Simulation summary

threefold As with two Ga and one As neighbour, carrying a dangling bond, near the interface of Al2O3 on As-terminated GaAs(001), 1.6 Å into the GaAs from interface 2, the lower As-terminated (001) face of GaAs against Al2O3, total charge 0, reaction: As-H + H′2 → As-H′ + HH′ by HISS (remark: one path at one site in one model; an end point may not be fully relaxed; the path dips below its start; not checked against measurements) → energy of the initial state relative to the neutral passivated site alone and H2 in the gas 0.23 eV
a Si dangling bond (backed by three N) near the interface of Si3N4 on the polar faces of Al0.25Ga0.75N, 1.0 Å into the amorphous Si3N4 from interface 2, the N face, (000-1), of Al0.25Ga0.75N against Si3N4, total charge 0, reaction: Si-H + H′2 → Si-H′ + HH′ by r²SCAN+rVV10 (remark: one path at one site in one model; not checked against measurements) → energy of the initial state relative to the neutral passivated site alone and H2 in the gas 0.72 eV, energy of the transition state relative to the neutral passivated site alone and H2 in the gas 2.45 eV, energy of the final state relative to the neutral passivated site alone and H2 in the gas 0.01 eV